theta-aluminum oxide (C2/m, No. 12), platinum hopping between interstitial positions, path: the lowest for long-range travel along one line, charge +2 | PBEsol (remark: a rival form or path lies close; not checked against measurements) | lowest principal value of the saddle's elastic dipole less the ground state's orientation average (positive if it expands the crystal): -19.3 eV | middle principal value of the saddle's elastic dipole less the ground state's orientation average (positive if it expands the crystal): -5.2 eV | highest principal value of the saddle's elastic dipole less the ground state's orientation average (positive if it expands the crystal): 12.3 eV